First-principles data

Th2Ti2O7 (Fd-3m, No. 227)
functional: r²SCAN+U
enthalpy of formation: -3.64 eV per atom

Ge2IrO6 (P42/mnm, No. 136)
functional: r²SCAN
G: 118 GPa
Young's modulus: 307 GPa

Ba6Sn2NBr (R-3, No. 148)
functional: HSE06
theoretical energy gap: 0.78 eV

Ni3Be5 (Im-3m, No. 229)
functional: r²SCAN
enthalpy of formation: -0.34 eV per atom